compound & space group & method & result \\
\hline
C4H10N2 & P21/c, monoclinic & r²SCAN+rVV10 shifted to the HSE06 gap & refractive index at long wavelengths 1.62; electronic permittivity 2.61; refractive index at 589 nm 1.63; birefringence at long wavelengths 0.033; birefringence at 589 nm 0.037; Abbe number 58 \\
Pd4Sb4Ti2Zr & I-42m, tetragonal & r2SCAN meta-GGA & bulk over shear modulus 2.75; longitudinal sound speed 4.72 km/s; transverse sound speed 2.34 km/s; mean sound speed 2.62 km/s; Debye temperature 279 K; minimum lattice thermal conductivity 0.67 W/(m K) \\